{"compound": "F₃Tl", "space_group": "Pnma, no. 62", "method": "r2SCAN", "bulk modulus B [GPa]": 74}
{"compound": "C₁₄H₁₇F₂NO₄", "space_group": "P-1, no. 2", "method": "r2SCAN+rVV10", "E_form [eV per atom]": -0.39}
{"compound": "La₃Ni₂Si₃", "space_group": "Cmcm, no. 63", "method": "r2SCAN", "V/N [A^3/atom]": 21.9}
{"compound": "Cl₁₀Gd₆Rh", "space_group": "P-1, no. 2", "method": "r2SCAN+rVV10", "effective electron mass at 8° to the a direction [m_0]": 5.6, "effective mass m_n* for electrons 21° away from [011] [m_0]": 14, "effective mass m_n* for electrons 15° away from [01−1] [m_0]": 26}
{"compound": "Cu₂GeHgS₂Se₂", "space_group": "Fmm2, no. 42", "method": "r2SCAN shifted to the HSE06 gap", "zero-frequency electronic refractive index": 3.18, "electronic dielectric constant": 10.1, "index of refraction at 589 nm": 3.50, "long-wavelength Δn": 0.137, "double refraction for 589 nm light": 0.232, "direct absorption edge (α = 1 μm⁻¹) [eV]": 0.87}
{"compound": "CoCrP₂", "space_group": "P2₁/m, no. 11", "method": "r2SCAN", "logarithmic volume derivative of the magnetic moment": 1.73, "bulk modulus under hydrostatic loading [GPa]": 124}
{"compound": "AgAl₃Zr₂", "space_group": "R-3m, no. 166", "method": "r2SCAN", "N(E_F) [per eV per atom]": 0.50}
{"compound": "Ag₅O₅Sb", "space_group": "C2/m, no. 12", "method": "r2SCAN", "silver 4d occupation number per atom": 9.8, "occupied Ag 4d band center relative to the valence band maximum [eV]": -2.61, "antimony 5s occupation number per atom": 0.7, "occupied Sb 5s band center relative to the valence band maximum [eV]": -8.58, "antimony 5p occupation number per atom": 1.1, "occupied Sb 5p band center relative to the valence band maximum [eV]": -5.26}
{"compound": "CrF₆Mg", "space_group": "P312, no. 149", "method": "r2SCAN+U", "mean Cr spin magnetic moment including the spin polarization it induces [μB]": 2}
{"compound": "O₄SiTh", "space_group": "P2₁/c, no. 14", "method": "r2SCAN", "avg. Bader vol. (Th) [Å^3]": 16.9, "avg. Bader vol. (Si) [Å^3]": 2.8, "avg. Bader vol. (O) [Å^3]": 13.7}
{"compound": "O₈PuRa₆", "space_group": "Fm-3m, no. 225", "method": "r2SCAN+U", "shortest Pu–O bond length [angstrom]": 2.28, "shortest Ra–O bond length [angstrom]": 2.80}
{"compound": "Ga₆MgY", "space_group": "P4/mmm, no. 123", "method": "r2SCAN", "N(E_F) [per eV per atom]": 0.43}